Calculations on a (100)-oriented surface of kurnakovite (MgB<sub>3</sub>O<sub>3</sub>(OH)<sub>5</sub>·5H<sub>2</sub>O) with r2SCAN+rVV10 yield an E<sub>surf</sub> of 0.42 J/m^2.
Calculations on a C<sub>3</sub>N<sub>3</sub>Cl<sub>3</sub>(31-1) slab (space group No. 15) with r2SCAN+D4 yield an E<sub>surf</sub> of 0.15 J/m^2.
With r²SCAN, we obtain for the (321) surface of Co9Si4B2 (space group I-42m) an E<sub>surf</sub> of 2.45 J/m^2.
With r²SCAN, we obtain for the (321) surface of Ti5AlSb2 (space group I4/mcm) an E<sub>surf</sub> of 1.69 J/m^2.
With r²SCAN, we obtain for the (331) surface of PdIn2 (space group Fm-3m) an E<sub>surf</sub> of 0.91 J/m^2.
Calculations on a Zr<sub>2</sub>Nb<sub>2</sub>C<sub>3</sub>(10-14) slab (space group No. 166) with r²SCAN yield an E<sub>surf</sub> of 2.42 J/m^2.
With r²SCAN, we obtain for a La<sub>3</sub>SnSi(131) slab (space group No. 65) an E<sub>surf</sub> of 0.85 J/m^2.
With r2SCAN+rVV10, we obtain for the (031) surface of Pb4Ti2Sb2O13 (space group Imm2) (remark: perhaps lowered by a distortion) an E<sub>surf</sub> of 1.16 J/m^2.
Calculations on a Sc<sub>2</sub>NbNi<sub>9</sub>(113) slab (space group No. 123) with r²SCAN yield an E<sub>surf</sub> of 2.20 J/m^2.
With r²SCAN, we obtain for an YPd<sub>2</sub>B(11-22) slab (space group No. 180) an E<sub>surf</sub> of 1.73 J/m^2.
With r²SCAN, we obtain for a Ca<sub>3</sub>GeN<sub>3</sub>(2-1-13) slab (space group No. 148) an E<sub>surf</sub> of 1.12 J/m^2.
With r2SCAN+rVV10, we obtain for the (010) surface of Na6Zn(SO4)4·2H2O (space group P-1) an E<sub>surf</sub> of 0.38 J/m^2.
Calculations on the (110) surface of NaFeAlH6 (space group F-43m) (no spin) with r²SCAN (remark: perhaps lowered by a distortion) yield an E<sub>surf</sub> of 0.15 J/m^2.
Calculations on a La<sub>8</sub>Ge<sub>5</sub>Te(100) slab (space group No. 82) with r²SCAN yield an E<sub>surf</sub> of 0.88 J/m^2.
With r²SCAN, we obtain for a hexagonal Co<sub>2</sub>Ge(0001) slab an E<sub>surf</sub> of 1.15 J/m^2.
With r²SCAN, we obtain for the (110) surface of TaOs3 (space group Pm-3m) an E<sub>surf</sub> of 3.12 J/m^2.